Simulation summary

We ran PBEsol on HSE06 geometries on interstitial O (charge 0; 2.0 Å into the Si from the interface; nearest its centre are O at 0.0 Å, Si at 1.6 Å and Si at 1.6 Å) in a stack of Si(110) with an overlayer of SiO2 (remark: atoms' shifts narrowly missed their lab check; one small model of the interface) and found that its defect-induced Si 2p XPS binding energy shift in the initial-state approximation for the one atom of the lower-valued of 2 types located 1.6 Å from the center of the defect is 0.10 eV, its change in Si 2p binding energy on introducing the defect (initial-state model, single atom, higher in value of 2 kinds of site 1.6 Å from the defect centre) is 0.36 eV, its defect-induced initial-state ΔEB(O 1s) for one atom at a distance of 2.6 Å from the defect center is 0.04 eV, its defect-induced initial-state ΔEB(Si 2p) for one atom at a distance of 2.9 Å from the defect center is -0.11 eV, its defect-induced initial-state ΔEB(Si 2p) for one atom at a distance of 3.0 Å from the defect center is -0.13 eV and its defect-induced initial-state ΔEB(Si 2p) for one atom at a distance of 3.1 Å from the defect center is -0.19 eV.